amorphous indium zinc oxide with an atomic In:Zn ratio of 1:3, Zn atom (bonded to 5 O; to 4 O without the defect; 3.95 Å from the defect) at an O vacancy holding two H (charge 0; as two H on metals; the missing O was bonded to 1 In and 3 Zn; nearest metals In at 2.0 Å, Zn at 2.1 Å, Zn at 2.1 Å, Zn at 2.3 Å and In at 3.3 Å); r2SCAN (remark: such values missed their lab check; a learned potential made the glass); ⁶⁷Zn NMR quadrupolar coupling parameter C_Q -21.7 MHz; asymmetry parameter of the nuclear quadrupole interaction 0.74
amorphous Ga-Zn oxide (Ga:Zn = 1:1), Zn atom (bonded to 4 O; 3.81 Å from the defect) at an O vacancy holding one H (charge -1; as H on metal; the missing O was bonded to 2 Ga and 1 Zn; nearest metals Ga at 1.2 Å, Ga at 1.7 Å, Zn at 2.7 Å, Ga at 3.5 Å and Zn at 3.6 Å); r2SCAN (remark: such values missed their lab check; a learned potential made the glass; metals trap two of the electrons); ⁶⁷Zn NMR quadrupolar coupling parameter C_Q 18.6 MHz; asymmetry parameter of the nuclear quadrupole interaction 0.61
amorphous indium zinc oxide with an atomic In:Zn ratio of 1:2, Zn atom (bonded to 4 O at 1.96 to 2.00 Å), defect-free, quenched sample 4; LAK on r2SCAN geometries (remark: such values missed their lab check; a learned potential made the glass); ⁶⁷Zn NMR quadrupolar coupling parameter C_Q 20.2 MHz
amorphous gallium zinc oxide with an atomic Ga:Zn ratio of 1:5, Zn atom (bonded to 4 O at 1.90 to 2.07 Å) (the lower in coupling of 2 such), defect-free, quenched sample 3; r2SCAN with semicore states (remark: such values missed their lab check; a learned potential made the glass); ⁶⁷Zn NMR quadrupolar coupling parameter C_Q 21.9 MHz
amorphous indium zinc oxide with an atomic In:Zn ratio of 1:5, Zn atom (bonded to 4 O at 1.98 to 2.13 Å), defect-free, quenched sample 5; LAK on r2SCAN geometries (remark: such values missed their lab check; a learned potential made the glass); ⁶⁷Zn NMR quadrupolar coupling parameter C_Q 12.1 MHz
amorphous Ga-Zn oxide (Ga:Zn = 1:2), Zn atom (bonded to 4 O; 2.90 Å from the defect) at interstitial H (charge +1; as a hydroxyl; nearest metals Zn at 2.3 Å, Zn at 2.5 Å, Ga at 2.6 Å, Zn at 2.8 Å and Zn at 2.9 Å); HSE06 on r2SCAN geometries (remark: such values missed their lab check; a learned potential made the glass); ⁶⁷Zn NMR quadrupolar coupling parameter C_Q 25.0 MHz